First-principles data

Calculations on Cu₂CN₂ (I4/mmm) (-2.25% biaxial strain in the (100) plane, other dimensions held) with WC yield a strain energy per atom of 12.94 meV atom⁻¹ and a mean in-plane normal stress in the tension-positive convention of -7.270 GPa. Calculations on Zn₅Pb₂STe₆ (R3m) with hybrid DFT (HSE06) (remark: doubtful: the step to a band edge, which was taken from another method's bands, may not hold here) yield a computed lowest direct band-gap energy E_dir of 0.906 eV.